DFT results

Formula, System, Theory, Remark, Thermochemical threshold energy at 0 K [eV]
"electron-induced cleavage of a free Ir(SiH₃)(CO) molecule into neutral Ir(SiH₃), the CO⁺ fragment ion and 2 outgoing electrons", -, r2SCAN-D4//ωB97X-D3(BJ), "not checked against measurements; includes a large, rough spin-orbit shift", 16.68
the gas-phase ion-pair formation e⁻ + WOF4(OMe2) → WOF3(OMe2)⁺ + F⁻ + e⁻, -, B2GP-PLYP-D3(BJ)//ωB97X-D3(BJ), not checked against measurements, 9.06
gas-phase ion-pair formation e⁻ + iPrNH2 → CH3CH(CH2)NH2⁺ (rearranged) + H⁻ + e⁻, parent molecule: isopropylamine, PBE0-D3(BJ)//ωB97X-D3(BJ), not checked against measurements, 8.35
electron-induced heterolytic cleavage ReO₂Br → ReO₂⁺ + Br⁻ in the gas phase, -, PBE0-D3(BJ)//ωB97X-D3(BJ), not checked against measurements; a ground state's spin is unsure, 10.11
gas-phase dissociative ionization e⁻ + W(tBu)Cl5 → WCl5 + tBu⁺ + 2 e⁻, -, r2SCAN-D4//ωB97X-D3(BJ), not checked against measurements, 7.30
gas-phase ion-pair formation e⁻ + W(vinyl)Cl5 → WCl5⁻ + C2H3⁺ + e⁻, -, PBE0-D3(BJ)//ωB97X-D3(BJ), not checked against measurements, 6.82
gas-phase dissociative ionization e⁻ + Ta(O)Me2 → Ta(O)Me⁺ + CH3 + 2 e⁻, -, B2GP-PLYP-D3(BJ)//ωB97X-D3(BJ), not checked against measurements, 10.54
gas-phase dissociative ionization e⁻ + In(OEt)3 → In(OEt)2 + OEt⁺ (rearranged) + 2 e⁻, -, ωB97M-V//ωB97X-D3(BJ), not checked against measurements, 9.19
gas-phase ion-pair formation e⁻ + α-terpinene → C7H9⁻ (SMILES CC1=CC=[C]CC1) + iPr⁺ + e⁻, "parent molecule: 1-isopropyl-4-methyl-1,3-cyclohexadiene", ωB97M-V//ωB97X-D3(BJ), not checked against measurements, 10.55
the gas-phase dissociative ionization e⁻ + Rh(Me-amd)(C2H4)2 → Rh(Me-amd)(C2H4)⁺ + C2H4 + 2 e⁻, "Me-amd: N,N'-dimethylacetamidinato", PBE0-D3(BJ)//ωB97X-D3(BJ), not checked against measurements, 7.98
gas-phase dissociative electron attachment e⁻ + InMe(CF3) → InMe + CF3⁻, -, PBE0-D3(BJ)//ωB97X-D3(BJ), not checked against measurements, -0.36
"e + InClI₂ → Cl + InI₂+ + 2e (dissociative ionization, gas phase)", -, B2GP-PLYP-D3(BJ)//ωB97X-D3(BJ), not checked against measurements, 10.86
gas-phase DEA pathway of Ir(CO)₃(NO) with Ir(CO)₃⁻ as the ionic fragment and NO as the neutral fragment, -, r2SCAN-D4//ωB97X-D3(BJ), not checked against measurements, -0.33
dissociative electron attachment to gas-phase TaF₃Cl₂ yielding F⁻ and TaF₂Cl₂, -, r2SCAN-D4//ωB97X-D3(BJ), not checked against measurements, 2.56
the gas-phase dissociative ionization e⁻ + PO(OMe)2 → PO(OMe) + OCH3⁺ (rearranged) + 2 e⁻, -, B2GP-PLYP-D3(BJ)//ωB97X-D3(BJ), not checked against measurements, 9.04
gas-phase electron-impact dissociative ionization AsOBr₃ + e⁻ → O⁺ + AsBr₃ + 2e⁻, -, B2GP-PLYP-D3(BJ)//ωB97X-D3(BJ), not checked against measurements, 16.67
"electron-induced breakup of a free Ru(N₂) molecule into atomic ruthenium, the N₂⁺ cation and 2 outgoing electrons", -, B2GP-PLYP-D3(BJ)//ωB97X-D3(BJ), not checked against measurements; an atom's spin-orbit lowering may be too small, 16.29
electron-induced heterolytic cleavage BrF₃ → BrF₂⁺ + F⁻ in the gas phase, -, PBE0-D3(BJ)//ωB97X-D3(BJ), not checked against measurements, 9.67
gas-phase dissociative electron attachment e⁻ + SiMe3(StBu) → SiMe2(StBu) + CH3⁻, -, B2GP-PLYP-D3(BJ)//ωB97X-D3(BJ), not checked against measurements, 3.76
gas-phase DEA reaction BCl₂(O₂CH) + e⁻ → BCl(O₂CH)⁻ + Cl, -, PBE0-D3(BJ)//ωB97X-D3(BJ), not checked against measurements, 3.23
the gas-phase dissociative electron attachment e⁻ + SiHBr3 → SiHBr2⁻ + Br, -, r2SCAN-D4//ωB97X-D3(BJ), not checked against measurements, 1.43
gas-phase dissociative ionization e⁻ + GeH3(SMe) → GeH2(SMe)⁺ + H + 2 e⁻, -, r2SCAN-D4//ωB97X-D3(BJ), not checked against measurements, 10.38
fragmentation of the vapor-phase tetrahydrofuran adduct SnH₂·THF on electron capture into a neutral hydrogen atom and [SnH·THF]⁻ (a cluster of weakly bound fragments), thf: tetrahydrofuran, ωB97M-V//ωB97X-D3(BJ), not checked against measurements, 1.94
gas-phase DEA pathway of AlH₃(CO) with AlH₃⁻ as the ionic fragment and CO as the neutral fragment, -, B2GP-PLYP-D3(BJ)//ωB97X-D3(BJ), not checked against measurements, 0.15